Calculated properties

Q: What does PW6B95-D3(BJ)//ωB97X-D3(BJ) give for CrO2Cl2 + CH3OH → CrO2(CH3O)Cl + HCl (gas-phase protonolysis) (remark: the same calculation in ωB97M-V missed its lab check on transition metals' reaction enthalpies)?
A: The ΔrH(298 K) is -4.5 kJ mol⁻¹.

Q: What does PBE0-D3(BJ)/SMD//B3LYP-D4 with 12 explicit outer waters give for the complexation equilibrium [VO(H2O)5]²⁺ + H2PO4⁻ ⇌ [VO(H2PO4)(H2O)4]⁺ + H2O in water (ligand, in any protonation state: phosphate) (remark: the same calculation in ωB97M-V/SMD missed its lab check; the method's mean absolute error on like measurements is 3.3 log units; a structure keeps a stray imaginary mode)?
A: The binding constant expressed as log10 K at 25 °C is 3.4.

Q: What does r2SCAN give for an O atom (bonded to 4 In; to 4 In and 1 Ga without the defect; 2.89 Å from the defect) at an O vacancy (charge 0; the missing O was bonded to 1 In and 2 Ga; nearest metals Ga at 1.7 Å, Ga at 2.0 Å, In at 2.4 Å, In at 2.9 Å and Ga at 3.7 Å) in amorphous indium-gallium oxide (2:1 In:Ga) (remark: not checked against measurements; a learned potential made the glass; it may ionize in a larger cell; with the core hole its sign may differ)?
A: The O 1s binding energy shift without final-state effects, relative to the O average in the defect-free film is -0.34 eV and the defect-induced initial-state shift in the O 1s binding energy of the same atom is 0.09 eV.

Q: What does r2SCAN give for argon in an interstitial position in cubic AlIr (No. 221) (p(Ar) = 1 bar, compound formation neglected) (remark: not checked against measurements; the real crystal is probably full of vacancies, unlike this ideal one; the small cell strains the interstitial, raising its energy)?
A: The log10 of the argon solubility (atoms per host atom) at 100 °C is -210.6, the log10 of the argon solubility (atoms per host atom) at 400 °C is -119.6 and the log10 of the argon solubility (atoms per host atom) at 800 °C is -77.4.

Q: What does HSE06-D3(BJ)//r²SCAN+rVV10 give for the etch step *PH2 + *PH → *P + PH3(g) (PH3 forming from PH2 and a neighbouring PH; once the site has reacted with 3 HBr) on adsorbate-free GaP(110) (1.25 nm² surface cell) (remark: not checked against measurements; the initial surface may have a lower form; the product's form varies between like surfaces)?
A: The ΔE for the reaction giving separated products is 2.45 eV and the reaction energy to the adsorbed final state, before desorption is 1.25 eV.

Q: What does HSE06 give for silver in an interstitial position in cubic Zn4SeS3 (No. 215) (atomically ordered alloy) (remark: a lower state may be missing; less sure for a partly filled d or f shell; a charge may not be stable; the host's gap may be too narrow; this method missed its lab check)?
A: The transition level (-1/+1) above Ev is 2.99 eV and the transition level (-1/+1) below Ec is 0.04 eV.

Q: What does CCSD(T)//ωB97X-D3(BJ) give for the gas-phase electron-impact dissociative ionization e + Pt(CO)3 → Pt(CO)2⁺ + CO + 2e (remark: not checked against measurements)?
A: The 0 K thermochemical threshold energy is 9.87 eV.

Task: estimate the PBEsol result for the band of the rock of CH3 bonded to N (mixed with the rock of CH3 bonded to C; the lower in wavenumber of 2 such; 6 modes per cell) at the reacting site after the step N-H* + Hf(NEtMe)4 → N-Hf(NEtMe)3* + HNEtMe on Si(100)-2×1 saturated with one NH2 and one H per dimer (NH2 groups aligned on one side of the row) (cell area 1.2 nm²) (remark: not checked against measurements; the product may have lower forms; rough, from few k-points).
Answer: infrared intensity per cell, sum of the two in-plane polarizations 8.2 km/mol

Q: What does HISS give for B on Si's site near the interface of SiO2 on the polar faces of 4H-SiC (1.5 Å into the 4H-SiC from interface 2, the C face, (000-1), of 4H-SiC against SiO2, at a site bonded to 4 C, Fermi level at the VBM of 4H-SiC, against α-rhombohedral B and Si) (remark: one site in one model; not checked against measurements)?
A: The formation energy of the defect with charge q = +1 is 1.67 eV, the formation energy of the defect with charge q = 0 is 2.52 eV and the formation energy of the defect with charge q = -1 is 3.88 eV.

Q: What does PBEsol + Kubo-Greenwood give for non-crystalline Ta24Ti36N40 (quenched from the melt, no thermal motion) (remark: the same calculation in r2SCAN missed its lab check on glasses; a learned potential made the glass)?
A: The residual electrical resistivity ρ_res is 209 micro-ohm cm.

Q: What does r²SCAN+rVV10 give for lead substituting for antimony in stibnite Sb2S3 (No. 62) (4c Wyckoff site, 6 S neighbors, mean distance 2.84 Å)?
A: The d_min(Pb–S), q = +1 is 2.82 angstrom and the displacement of Pb from the lattice site in charge state +1 is 0.58 angstrom.

Q: What does HISS give for oxygen interstitial near the interface between monoclinic HfO2(001) and amorphous SiO2 (0.1 Å into the monoclinic HfO2 from interface 1, bonded to 1 O at charge +2, bonded to 2 Si at charge -2, Fermi level at the VBM of monoclinic HfO2, against O2 molecules) (remark: one site in one model; includes a wider rearrangement of the stack; the defect moves or rebonds away from this site; not converged with the cell's size; its depth differs with its charge; not checked against measurements)?
A: The formation energy of the defect with charge q = +2 is -3.96 eV.

Q: What does r2SCAN give for an extra La atom in amorphous Ru50Zr50 (relaxed from the largest voids, mean over sites) (remark: not checked against measurements; a learned potential made the glass)?
A: The solution energy referenced to bulk La is 1.29 eV and the insertion energy at the transition state of the easiest hop, with respect to bulk La is 2.63 eV.

Task: estimate the r2SCAN result for a Zn atom (with a share of the trapped electrons; neighbours O at 1.99, 2.02 and 2.03 Å; nearest metal Zn at 2.61 Å; 1.51 Å from the defect) at an O vacancy (charge 0; the missing O was bonded to 4 Zn; nearest metals Zn at 1.5 Å, Zn at 1.6 Å, Zn at 1.9 Å, Zn at 2.2 Å and Zn at 3.1 Å) in amorphous gallium-zinc oxide (1:2 Ga:Zn) (remark: not checked against measurements; a learned potential made the glass; with the core hole its sign may differ).
Answer: Zn 1s binding energy shift without final-state effects, relative to the Zn average in the defect-free film 1.02 eV and defect-induced initial-state shift in the Zn 1s binding energy of the same atom 0.98 eV

Task: estimate the r²SCAN ΔSCF on r²SCAN+rVV10 geometries result for a surface Hf atom (bonded to 5 O, and to N of the adsorbate; 0.6 Å below the adsorbate-free surface's top heavy atom; one of 2 alike) beside intact adsorbed Hf(NMe2)4 on bare monoclinic HfO2(001) (coverage 0.95 per nm²) (remark: its lab check passed, but had no case like this; the surface is metastable, as it has a lower form; partly dissociated, with a bond stretched by over 18%; includes a rearrangement of the slab; its calibration, in a metal, may not carry over; less sure for a transition metal in a compound).
Answer: EB(Hf 4f7/2) (adsorbate-free surface E_vac = 0, calibrated to one experimental line) 21.77 eV

Task: estimate the r²SCAN + one-dimensional multiphonon theory with HSE06 coupling result for technetium substituting for germanium in rutile GeO2 (No. 136) (total spin moment of 3 μB in the 0 charge state and 2 μB in the -1 charge state) (remark: one charge would lose its carrier to a band; depends on where the coupling is taken; such values missed their lab check badly, and real capture can be far faster).
Answer: direct nonradiative multiphonon electron capture cross section at T = 300 K, initial charge state 0 4.1e-23 cm²